O at the Σ5 (210)[001] symmetric tilt grain boundary in fcc Cu, 1.17 solute atoms per nm² by r2SCAN meta-GGA (remark: this method missed its lab check) -> segregation energy from its most stable site in bulk Cu (negative if bound) (most stable site) -1.14 eV